Simulation summary

amorphous SiO2 surface with an OH density of 4.1 nm⁻², ethanol adsorbed, 1.45 nm² of surface per supercell | transition-state theory on optB88-vdW//r2SCAN+rVV10 (remark: not checked against measurements; one patch of a glass that a learned potential made; the slab has a lower form) | Arrhenius activation energy of molecular desorption (250 °C): 1.01 eV | log10 of the rate constant of molecular desorption in s⁻¹ (150 °C): 5.0 | log10 of the rate constant of molecular desorption in s⁻¹ (250 °C): 7.3 | log10 of the rate constant of molecular desorption in s⁻¹ (350 °C): 8.8 | log10 of the rate constant of molecular desorption in s⁻¹ (450 °C): 9.9
amorphous Al2O3 surface with an OH density of 7.2 nm⁻², Mo(CO)6 adsorbed on a full inhibitor layer of pyridine (bound by pyridine → pyridine*; 0.9 per nm²), 1.11 nm² of surface per supercell | transition-state theory on rev-vdW-DF2//r2SCAN+rVV10 (remark: not checked against measurements; one patch of a glass that a learned potential made; the slab has a lower form; with estimated vibrations) | Arrhenius activation energy of molecular desorption (250 °C): 0.59 eV | log10 of the rate constant of molecular desorption in s⁻¹ (150 °C): 9.4 | log10 of the rate constant of molecular desorption in s⁻¹ (250 °C): 10.8 | log10 of the rate constant of molecular desorption in s⁻¹ (350 °C): 11.7
bare W(110) surface, Mo(CO)6 adsorbed on a full inhibitor layer of butyl(dimethylamino)dimethylsilane (bound by SiMe2(nBu)(NMe2) → SiC8H20N* + ½ H2; 2.0 per nm²), 1.48 nm² of surface per supercell | transition-state theory on r2SCAN+rVV10 (remark: not checked against measurements; it binds more strongly between the inhibitors; with estimated vibrations) | Arrhenius activation energy of molecular desorption (250 °C): 0.46 eV | log10 of the prefactor of molecular desorption in s⁻¹ (250 °C): 16.4 | log10 of the rate constant of molecular desorption in s⁻¹ (150 °C): 10.9 | log10 of the rate constant of molecular desorption in s⁻¹ (250 °C): 12.0 | log10 of the rate constant of molecular desorption in s⁻¹ (350 °C): 12.7
amorphous HfO2 surface with an OH density of 6.7 nm⁻², bis(ethylcyclopentadienyl)ruthenium adsorbed, 1.19 nm² of surface per supercell | transition-state theory on ωB97M-V//r2SCAN+rVV10 (remark: not checked against measurements; crowded by its periodic images; one patch of a glass that a learned potential made) | Arrhenius activation energy of molecular desorption (250 °C): 1.41 eV | log10 of the rate constant of molecular desorption in s⁻¹ (150 °C): 0.8 | log10 of the rate constant of molecular desorption in s⁻¹ (250 °C): 4.0 | log10 of the rate constant of molecular desorption in s⁻¹ (350 °C): 6.2 | log10 of the rate constant of molecular desorption in s⁻¹ (450 °C): 7.7